Calculated properties

crystal  space group  system  method  r2SCAN square-wire resistivity ρ (w = 8 nm, T = 300 K, any SOC correction included) [uOhm cm]
Zr5Si3B  P63/mcm  spin-orbit: if heavy  r2SCAN  68.2